* tetragonal silver indium fluoride (Ag5InF8) (space group I-4): r2SCAN meta-GGA enthalpy of formation -1.63 eV atom⁻¹
* Rb2Ce2HfS6 (space group C2/m): r2SCAN+rVV10 enthalpy of formation -2.03 eV atom⁻¹
* triclinic nickel gallium telluride (NiGa2Te4) (space group P1): r2SCAN+rVV10 enthalpy of formation -0.27 eV atom⁻¹
* hexagonal rubidium calcium oxide (Rb6CaO4) (space group P6_3mc): r2SCAN meta-GGA enthalpy of formation -1.45 eV atom⁻¹
* RuPt (space group Pmmn): r2SCAN meta-GGA enthalpy of formation 0.00 eV atom⁻¹
* orthorhombic lanthanum silver bismuth sulfide (La2AgBiS5) (space group Pnma): r2SCAN meta-GGA enthalpy of formation -1.56 eV atom⁻¹
* tetragonal sodium iron indium fluoride (NaFeInF6) (space group P4_2nm): r2SCAN+U enthalpy of formation -2.79 eV atom⁻¹
* cubic LiHoAuAl intermetallic (space group F-43m): r2SCAN meta-GGA enthalpy of formation -0.69 eV atom⁻¹
* Sc6NiRu5 (space group Immm): r2SCAN meta-GGA enthalpy of formation -0.58 eV atom⁻¹
* monoclinic barium arsenide (Ba4As) (space group Cm): r2SCAN+rVV10 enthalpy of formation -0.64 eV atom⁻¹
* monoclinic Yb2Pd3Ga9 intermetallic (space group C2/c): r2SCAN meta-GGA enthalpy of formation -0.63 eV atom⁻¹
* Ba2LaAg6 (space group P6/mmm): r2SCAN meta-GGA enthalpy of formation -0.26 eV atom⁻¹